r2SCAN+rVV10 predicts that Bi5Te6 [Cm] (NM calculation) has an average volume per atom of 40.3 Å³/atom.

r2SCAN+D4 gives a neutral Se vacancy in CuPt2Se6 [P-31m] a vacancy-induced Δμ_tot of 0.00 μ_B.